Computed values

[PBE] Pb₂Bi₂O₄S (space group C2/m): net magnetic moment = 0.00 μB per atom
[PBEsol] NaPd2In (space group I4/mmm): net magnetic moment = 0.00 μB per atom
[HSE06+D3] (NO)(ClF₂) (space group P2₁/m): net magnetic moment = 0.00 μB per atom
[r2SCAN] FrMgF₃ (space group Pm3̄m): net magnetic moment = 0.00 μB per atom
[r²SCAN+rVV10] Cs3Ca2Cl7 (space group I4/mmm): net magnetic moment = 0.00 μB per atom
[r2SCAN] Ti₃ReB₆ (space group Amm2): net magnetic moment = 0.00 μB per atom
[r2SCAN] Sc2Rh5GaB2 (space group P4/mbm): net magnetic moment = 0.00 μB per atom
[r²SCAN+rVV10] NaCa₃Pd₄N₄ (space group P4/mmm): net magnetic moment = 0.00 μB per atom